With DFT (r2SCAN), we obtain for Ba<sub>2</sub>SmMgN<sub>3</sub> (#8) a mass per unit volume of 5.63 g/cm^3, a formation energy with respect to competing phases of 100 meV per atom and a D(E<sub>F</sub>) of 0.23 per eV per atom.

Calculations on ZrSnS<sub>4</sub> (#10) with r2SCAN+rVV10 yield a mass per unit volume of 4.05 g/cm^3, a formation energy with respect to competing phases of 66 meV per atom and an E<sub>coh</sub> per atom of 4.72 eV per atom.

With DFT (r2SCAN), we obtain for V<sub>2</sub>TcCo<sub>3</sub>Si<sub>2</sub> (#224) a magnetization M of 0.50 μ_B/atom.

Calculations on Cu<sub>2</sub>OF<sub>2</sub> (#15) with r2SCAN+rVV10 yield a maximum local magnetic moment of 0.64 μ_B, a J<sub>s</sub> of 0.00 T and a lowest energy among non-FM spin configurations, referenced to FM of -41 meV per magnetic atom.